Computed values

a-InGaZnO₄, O atom (neighbours Ga at 1.89 Å (which has 4 O), Zn at 1.98 Å (4 O), Zn at 2.07 Å (4 O), In at 2.24 Å (5 O); 3.23 Å from the defect) at an O vacancy (charge +2; the missing O was bonded to 1 In, 1 Ga and 1 Zn; nearest metals Zn at 2.0 Å, Ga at 2.3 Å, In at 2.5 Å, Ga at 3.1 Å and Ga at 3.3 Å) by LAK ΔSCF on r2SCAN geometries (remark: not checked against measurements; a learned potential made the glass; without the cell's charged background, about 0.2 eV higher per unit of positive charge) => core-level O 1s binding-energy shift (relative to its element's mean in the defect-free film) 0.80 eV
bare Cu(111) surface, trimethylaluminium adsorbed on a full inhibitor layer of butanethiol (bound by BuSH → C4H9S* + ½ H2; 6.1 per nm²), less one molecule per cell,, 1.48 nm² periodic slab model by rev-vdW-DF2//r2SCAN+rVV10 (remark: not checked against measurements) => molecular adsorption energy (negative if bound) -0.31 eV
cubic Li₂IrIn (F4̄3m), r²SCAN geometry by r2SCAN => mean Fermi velocity 8.90 ×10⁵ m/s
short-circuited V(001)/BaTiO₃(001)/V(001) capacitor with a tetragonal P4mm film, 17 cation planes thick, ending in BaO, bcc V strained to fit the film, abrupt single-domain model, polarity named as it started, planes counted from the interface that the polarization points away from by r2SCAN+rVV10 (remark: not checked against measurements; the electrode is strained by up to 5.9%; the film lost most of its polarization as it relaxed) => out-of-plane polar cation-anion offset in cation plane 1 0.51 Å, out-of-plane polar cation-anion offset in cation plane 2 0.22 Å, out-of-plane polar cation-anion offset in cation plane 3 0.18 Å, out-of-plane polar cation-anion offset in cation plane 4 0.17 Å, out-of-plane polar cation-anion offset in cation plane 5 0.13 Å, out-of-plane polar cation-anion offset in cation plane 6 0.13 Å
amorphous In-Ga-Zn-O (In:Ga:Zn = 1:3:6), O atom (bonded to 1 Ga and 2 Zn at 1.85 to 1.94 Å) (the higher in coupling of 2 such), sample 3, generated by quenching, no defect introduced by r2SCAN (remark: such values missed their lab check; a learned potential made the glass) => quadrupole coupling C_Q of ¹⁷O 5.81 MHz, field-gradient asymmetry η 0.16
surface reaction CH₃N(ads) → CH₃(ads) + N(ads) on the Mo/N termination of β-Mo₂N(001) by rev-vdW-DF2 => C-N distance in the transition state (breaking bond) 1.96 Å, magnitude of the transition state's imaginary frequency (rigid slab) 616 cm-1, net Bader charge on the adsorbate in the transition state -1.14 e, zero-point correction to the forward barrier -0.10 eV
anatase TiO2 with 4 Ce for Ti in 8 formula units, one quasi-random cell, stress-free, space group P21, the ideal anatase cell's axes a ≤ b by r2SCAN+rVV10 (remark: not checked against measurements; the anatase cell is probably only metastable; the anatase cell is partly reconstructed) => lattice constant a 4.156 Å, lattice constant b 4.156 Å, lattice constant c 9.796 Å, volume per formula unit 42.05 Å³, largest deviation of a cell angle from 90° 4.3 degrees
gaseous Ni(CO)4, name: tetracarbonylnickel by r2SCAN-D4//ωB97X-D3(BJ) (remark: the double hybrid and the other functionals disagree) => adiabatic ionization energy 8.90 eV
AlCl₃ adsorbed on silicon (100)-(2×1) with one NH₂ and one H on every dimer, the NH₂ groups lined up on the same side of the row, not dissociated, surface concentration 0.85E14 cm-2 by rev-vdW-DF2//r2SCAN+rVV10 (remark: not checked against measurements; counts from the monomer, though the vapour can be largely dimers) => adsorption energy (negative if bound) -1.97 eV
CH₃CC(ads) on Mo(111) by RPBE//rev-vdW-DF2 (remark: the same calculation in rev-vdW-DF2 missed its lab check) => formation energy (against CH4(g) and H2(g)) 3.02 eV
SiIOCH(CH₂N(CH₃)₂)(CH₃) adsorbed on Ni/Si-terminated NiSi(111) by rev-vdW-DF2 (remark: this method missed its lab check) => formation energy (against CH4(g), NH3(g), H2O(g), SiH4(g), HI(g) and H2(g)) 1.26 eV
interstitial O₂ molecule in a-InGaO with In:Ga = 3:1, next to a void, where at charge 0 it settles as molecular O₂ in the triplet state, both O atoms lacking bonds to metal cations by r2SCAN (remark: a learned potential made the glass; not checked against measurements, and a related check on crystals missed; one site in one model) => effective correlation energy U 0.12 eV
intact Si–O bond near the amorphous SiO₂/amorphous InGaZnO₄ interface, 0.1 Å into the amorphous InGaZnO4 from interface 2, total charge 0, reaction: Si-O + H2 → Si-H + H-O by HISS (remark: one path at one site in one model; an end point may not be fully relaxed; more than one step, with one saddle converged; not checked against measurements) => energy of the transition state relative to the neutral site alone and H2 in the gas 2.10 eV
bare Ru(0001), B atom (in BH2; bonded to 2 H, and to 3 Ru of the surface) of the adsorbed product of the step BH3 → BH2* + H*, coverage 0.99 per nm² by r2SCAN on r2SCAN+rVV10 geometries (remark: the product may have lower forms) => Bader charge of B (ground state) 0.76 e, Bader charge of B (with the core hole, counting its charge) -0.49 e, adsorbate's gain of Bader electrons with the core hole (which overstates the charge transfer) 1.33
gaseous CrCl, name: chromium monochloride by ωB97M-V//ωB97X-D3(BJ) (remark: a ground state's spin is unsure) => change in the anion's energy on relaxing from the neutral's geometry -0.10 eV
the gas-phase dissociation SiMe2I2⁻ → SiMeI2⁻ + CH3 by ωB97M-V//ωB97X-D3(BJ) (remark: not checked against measurements) => dissociation energy at 0 K 1.86 eV
clean (1̄11) face of ZrO₂ in the monoclinic phase, C atom (in C5H7O2; bonded to H and 2 C) of reacted acetylacetone (enol) (split into C5H7O2 (on Zr) and H (on O)), θ = 0.75 nm⁻² by PBEsol ΔSCF on r2SCAN+rVV10 geometries (remark: not checked against measurements; other products may be lower) => core-level C 1s binding-energy shift (relative to C bonded to H and 2 C in gaseous Hacac) -0.78 eV
wurtzite GaN co-doped with Be (8.33% of cation sites) and Sn (8.33% of cation sites), cell and ions relaxed to zero stress, one Ga₄₀Be₄Sn₄N₄₈ SQS cell, single ferroelectric domain by r2SCAN (remark: the same calculation in r2SCAN+rVV10 missed its lab check) => piezoelectric constant d33 2.7 pm/V, piezoelectric constant d31 -1.4 pm/V, piezoelectric constant d15 -2.9 pm/V, piezoelectric constant d33,f of a clamped film (along c) 1.98 pm/V
gaseous ZnEtPh, name: ethyl(phenyl)zinc by binary-encounter-Bethe (BEB) theory on Hartree-Fock orbitals with an ωB97M-V threshold (remark: not checked against measurements) => total electron-impact ionization cross section at 70 eV 21.0 Å², total electron-impact ionization cross section at 100 eV 20.5 Å², total electron-impact ionization cross section at 200 eV 16.5 Å², total electron-impact ionization cross section at 500 eV 9.97 Å², total electron-impact ionization cross section at 1000 eV 6.16 Å²
orthorhombic Ru₅Si₃ (Pbam) by rev-vdW-DF2 => harmonic enthalpy of formation at 298 K -0.402 eV/atom
Hf₂Si₂O₅N₂ (amorphous), reaction Si-N + H2O → Si-OH + H-N of one molecule with one Si-N bond, mean from a sample of 3 typical bonds by rev-vdW-DF2 on r2SCAN+rVV10 geometries (remark: barely checked against measurements; a learned potential made the glass; probably about 0.2 eV too low, to judge by coupled cluster on molecules; the search is unsure in glasses with a metal; many such bonds gave no path; at some sites the attacked bond doesn't fully break; includes the molecule's move from another atom, where it may react more easily; at some sites a higher saddle may lie on the way) => activation barrier (from the molecule's lowest state beside the bond) 2.55 eV
amorphous In-Ga-Zn-O (In:Ga:Zn = 2:1:2), Zn atom (bonded to 4 O; 2.38 Å from the defect) at interstitial H (charge -1; as a hydroxyl; nearest metals Zn at 2.4 Å, Ga at 2.5 Å, Ga at 2.6 Å, In at 2.8 Å and Ga at 2.8 Å) by LAK on r2SCAN geometries (remark: such values missed their lab check; a learned potential made the glass; the structure isn't a minimum in HSE06; it may ionize in a larger cell; metals trap two of the electrons, and in HSE06 such forms are almost never as stable as charge +1; includes a lasting rearrangement of the glass) => quadrupole coupling C_Q of ⁶⁷Zn 28.2 MHz
ZrO₂ in the tetragonal P42/nmc structure with Yb replacing 6.25% of the cations, charge-balanced by vacancies on 1.56% of the O sites, zero external stress, random alloy modelled by one Zr₃₀Yb₂O₆₃ SQS by PBEsol (remark: not checked against measurements) => mean optical permittivity 5.51
α-Al2O3 (R-3c), Cu on Al's site, in its lowest form at each charge by HSE06 (remark: not checked against measurements) => transition level above valence band (-1/-2) 5.13 eV, pressure coefficient of the transition level's height above the valence band (-1/-2) 27 meV/GPa, pressure coefficient of the transition level's depth below the conduction band (-1/-2) 25 meV/GPa
surface decomposition of Si₂H₆* to SiH₃SiH₂* + H* on the Si termination of tetragonal-phase MoSi₂(112) by r2SCAN+rVV10//rev-vdW-DF2 (remark: the same calculation in rev-vdW-DF2 missed its lab check) => activation barrier from the adsorbed reactant 0.43 eV, energy of the transition state relative to the gas-phase reactant 0.05 eV
clean C54 TiSi₂(001) surface, surface Ti atom (bonded to 7 Si, and to Cl and Al of the adsorbate; 0.1 Å above the adsorbate-free surface's top heavy atom) beside reacted AlCl3 (inserted into a surface bond), θ = 0.64 nm⁻² by RPBE ΔSCF on r2SCAN+rVV10 geometries (remark: its lab check passed, but had no case like this; the thin slab distorts; the surface is metastable, as it has a lower form; other products may be lower) => core-level Ti 2p3/2 binding-energy shift (relative to the substrate's own line) 0.57 eV
hexagonal WC (P6̄m2), vacancy-mediated migration of sodium, on the W sublattice, in a pair with one W vacancy by optB86b-vdW on r2SCAN geometries (remark: not checked against measurements; may not be converged with the cell's size) => solute-vacancy binding energy (positive if they attract) 1.03 eV
gas-phase reaction PH2Br → PH2 + Br by a collision-limit estimate on ωB97M-V//PBE0-D3(BJ) (remark: not checked against measurements) => log10 of an upper bound on the high-pressure rate constant in s⁻¹ (200 °C) -13.1, log10 of an upper bound on the high-pressure rate constant in s⁻¹ (300 °C) -8.0, log10 of an upper bound on the high-pressure rate constant in s⁻¹ (400 °C) -4.5
clean AlN(10-10), neutral Si atom on Al's site, 1.23 nm² cell by r2SCAN+rVV10 => mean length of the Si atom's bonds to the host (in the top atomic layer) 1.78 Å, mean length of the Si atom's bonds to the host (in the second atomic layer) 1.76 Å, mean length of the Si atom's bonds to the host (in the third atomic layer) 1.77 Å, mean length of the Si atom's bonds to the host (in the fourth atomic layer) 1.77 Å, mean length of the Si atom's bonds to the host (in the sixth atomic layer) 1.78 Å
gas-phase dissociation AcOMe → CH3C(O)OCH2 + H, parent molecule: methyl acetate by PBE0-D3(BJ)//ωB97X-D3(BJ) (remark: not checked against measurements; a structure keeps a stray imaginary mode) => bond dissociation energy at 0 K 4.02 eV
cubic Rh (Fm3̄m), uniaxial tension along [100] superimposed on a constant hydrostatic tensile stress of 2 GPa, other stress components relaxed, stress and strain relative to the hydrostatic state by r2SCAN (remark: not checked against measurements; run without spin, though a magnetic state lies lower at the highest stress; in r2SCAN an instability sets in before the peak) => ideal tensile strength (first peak of the true stress) 35.0 GPa, engineering tensile strain at the peak stress 30 %
amorphous SiO₂ (densified), one Ar atom, at one supercell's bottleneck, ringed by 8 Si and 8 O atoms and centred 1.9 Å from the nearest atom of the empty host, with a closest Ar–O contact of 2.49 Å by r2SCAN on r2SCAN+rVV10 geometries (remark: not checked against measurements; the glass is a bond-switching model) => barrier to permeation (highest point of the easiest path through the glass, relative to the free gas) 1.82 eV, barrier to diffusion (highest point of the easiest path through the glass, relative to the lowest site) 1.83 eV